DFT results

crystal	space group	case	functional	remark	maximum zone-center phonon frequency (no LO-TO splitting) [cm-1]
tetragonal hafnium tetrachloride	I-42m, no. 121	-	rVV10	without LO-TO splitting	368
tetragonal Ga2Se2Te	I41md, no. 109	+4.5% biaxial (100) strain at constant perpendicular cell length	r2SCAN	without LO-TO splitting	274